DFT results

[optB86b-vdW] single-layer H-MoTe₂ atop polar single-layer CuBiP₂S₆, √3×√3 on 1×1 cells, rotated by 30°, the polar layer strained to fit, as the polar layer's dipole switches from away from H-MoTe2 to toward it (remark: not checked against measurements): variation of the out-of-plane electrostatic potential step Δφ (upper vacuum minus lower vacuum) = 0.567 V, change in the valence band offset (H-MoTe2's edge minus the polar layer's) = -0.273 eV, change in the conduction band offset (H-MoTe2's edge minus the polar layer's) = -0.267 eV, change in the mean electrostatic potential at H-MoTe2's atoms relative to the polar layer's = 0.309 V